Simulation summary

DFT (PBE) gives HfTiNbN3 [P3m1] a mean atomic volume of 10.7 Å^3/atom.

DFT (PBEsol) gives Hf₄ZrTa₅Si₆ [P3, No. 143] (+2.4% equibiaxial strain in (0001)) a mean atomic volume of 17.6 Å^3/atom.

DFT (PBEsol) predicts that Ga3NO3 [P63/m] has a mean atomic volume of 13.1 Å^3/atom.

PET-OMat-S (machine-learned potential) gives YRu₂P₂ [I4/mmm, No. 139] (uniaxial strain ∥ [001]: +2%) a mean atomic volume of 15.9 Å^3/atom.